Computed values

## HfC (Fm-3m), Au solute, element-rich limits at μ$_i$ = μ$_i$(pure element) or where a vacancy formation energy reaches zero, other compounds neglected
PBEsol on r²SCAN geometries results
remark: not checked against measurements
Q$_{int}$ (equilibrium, Hf-rich, from the most stable site): 7.86 eV
Q$_{int}$ (equilibrium, C-rich, from the most stable site): 6.64 eV

## TaN (P-6m2), dissolved Au, rich limits set by the pure elements or spontaneous vacancies, ignoring other compounds
PBEsol on r²SCAN geometries results
remark: not checked against measurements
Q$_{int}$ (equilibrium, Ta-rich, from the most stable site): 10.91 eV
Q$_{int}$ (equilibrium, N-rich, from the most stable site): 13.58 eV

## Ta$_4$N$_5$ (I4/m), Re solute, element-rich limits at μ$_i$ = μ$_i$(pure element) or where a vacancy formation energy reaches zero, other compounds neglected
RPBE on r²SCAN geometries results
remark: not checked against measurements; this route is in doubt
Q$_{int}$ (equilibrium, Ta-rich, from the most stable site): 5.06 eV
Q$_{int}$ (equilibrium, N-rich, from the most stable site): 6.82 eV

## RuSi (Pm-3m), Re solute, element-rich limits at μ$_i$ = μ$_i$(pure element) or where a vacancy formation energy reaches zero, other compounds neglected
RPBE on r²SCAN geometries results
remark: not checked against measurements
Q$_{int}$ (equilibrium, Ru-rich, from the most stable site): 8.34 eV
Q$_{int}$ (equilibrium, Si-rich, from the most stable site): 8.81 eV

## ZrSi$_2$ (Cmcm), Co solute, element-rich limits at μ$_i$ = μ$_i$(pure element) or where a vacancy formation energy reaches zero, other compounds neglected
RPBE on r²SCAN geometries results
remark: not checked against measurements
Q$_{int}$ (equilibrium, Zr-rich, from the most stable site): 3.46 eV
Q$_{int}$ (equilibrium, Si-rich, from the most stable site): 3.46 eV

## Ta$_2$C (P-3m1), Ge solute, element-rich limits at μ$_i$ = μ$_i$(pure element) or where a vacancy formation energy reaches zero, other compounds neglected
RPBE on r²SCAN geometries results
remark: not checked against measurements
Q$_{int}$ (equilibrium, Ta-rich, from the most stable site): 5.03 eV
Q$_{int}$ (equilibrium, C-rich, from the most stable site): 5.74 eV

## VN (P-6m2), Os solute, element-rich limits at μ$_i$ = μ$_i$(pure element) or where a vacancy formation energy reaches zero, other compounds neglected
PBEsol on r²SCAN geometries results
remark: not checked against measurements
Q$_{int}$ (equilibrium, V-rich, from the most stable site): 11.03 eV
Q$_{int}$ (equilibrium, N-rich, from the most stable site): 13.79 eV

## NbSi$_2$ (P6$_2$22), Mg solute, element-rich limits at μ$_i$ = μ$_i$(pure element) or where a vacancy formation energy reaches zero, other compounds neglected
RPBE on r²SCAN geometries results
remark: not checked against measurements
Q$_{int}$ (equilibrium, Nb-rich, from the most stable site): 4.75 eV
Q$_{int}$ (equilibrium, Si-rich, from the most stable site): 4.14 eV